Calculated properties

We ran r2SCAN on Ga at the Sn position (Ga_Sn) in A15 Nb3Sn (1 out of 8) and found that its DOS within ~0.4 eV of EF is 1.112 states/eV per atom.

When a neutral La-site vacancy (V_La) in Al1 La3 O1 in Pm-3m, no. 221 (calculated in a cell of 40 atoms) is calculated with r²SCAN+SOC, the DOS within ~0.4 eV of EF is 0.620 states/eV per atom.

When I at the Se position (I_Se) in S4 Se3 Si1 Y8 in R-3m, no. 166 (1 out of 6) is calculated with r2SCAN, the DOS within ~0.4 eV of EF is 0.360 states/eV per atom.

We ran r2SCAN on La5Pd2Au in I4/mcm and found that its DOS within ~0.4 eV of EF is 1.072 states/eV per atom.